Calculated properties

HoCu4Au (F-43m, no. 216)
functional: DFT-r2SCAN
formation energy per atom: -0.37 eV/atom

Tl<sub>3</sub>Fe<sub>2</sub>PaO<sub>6</sub> (P-3m1, trigonal)
functional: r2SCAN+U
volume: 20.0 Å³ per atom